At the TASK level, Fr₂NaH₃ (I4/mmm) shows a mean electron effective mass of 0.94 electron masses.
According to LDA+U, LiAg₃HfSe₄ (P-43m) has a mean electron effective mass of 0.22 electron masses.
At the HSE06 hybrid DFT level, ordered GaSb₀.₂As₀.₈ (I-4m2) shows a mean electron effective mass of 0.05 electron masses.
At the EV93 level, ordered Hf₀.₇₅Ti₀.₂₅RhSb (P-43m) shows a mean electron effective mass of 0.64 electron masses.
According to HSE06 hybrid DFT, KBeSb (P-6m2) has a mean electron effective mass of 0.42 electron masses.
According to HISS, NaMoGa₂F₆ (Fm-3m) has a mean electron effective mass of 0.54 electron masses.
According to r2SCAN+SOC, K₃In₂Br₅ (I4/mmm) has a mean electron effective mass of 0.36 electron masses.
At the DFT (PBEsol) level, Cs2K2OIBr (I4mm) shows a mean electron effective mass of 0.35 electron masses.